Calculated properties

crystal; system; theory; remark; preferred charge state in the p-type limit (Fermi level at the Si₀.₇₅Ge₀.₂₅ VBM) [e]; most stable defect charge when the Fermi energy is at the bottom of the Si₀.₇₅Ge₀.₂₅ conduction band [e]
Si dangling bond (backed by two Si and one Ge) with B in place of the Si near the interface of HfO2/SiO2 on Si0.75Ge0.25(001) strained to Si; 0.5 Å into the Si0.75Ge0.25 from interface 1, the upper (001) face of Si0.75Ge0.25 against SiO2; r²SCAN; "one site in one model; shallow levels aren't counted"; 0.00; -1
Pt on Si's site with added H near the interface of SiO2 on Si0.75Ge0.25(001) strained to Si; 3.4 Å into the Si0.75Ge0.25 from interface 1; HSE; "one site in one model; shallow levels aren't counted"; 0.00; -1
Si vacancy with added H near the interface of pseudomorphic Si0.75Ge0.25 on Si(001); 3.4 Å into the Si from interface 1; r²SCAN; "one site in one model; shallow levels aren't counted"; 0.00; -1